First-principles data

formula, case, theory, remark, mean length of the bonds involved in the stretch [Å]
"Si0.5Ge0.5(100) with OH on the Si atom and H on the Ge atom of every dimer, alternating sides along the row", "band of the Si-O stretch of OH bonded to Si (2 modes per cell) at the reacting site after the step O-H* + MoO2Cl2 → O-MoO2Cl* + HCl, 1.2 nm² per periodic cell", PBEsol, one random arrangement of the alloy; the product may have lower forms, 1.658
adsorbate-free α-Al2O3(0001), "band of the Al-N stretch of N bonded to Al and two C (mixed with the motion of the slab's own bonds; symmetric N-C stretch of CH3 bonded to N; one mode per cell) at the reacting site after the step SiMe2(NMe2)2 → SiMe2(NMe2)* + NMe2*, 1.4 nm² per periodic cell", PBEsol, "other bonds also changed, which the equation doesn't show; the product may have lower forms", 1.829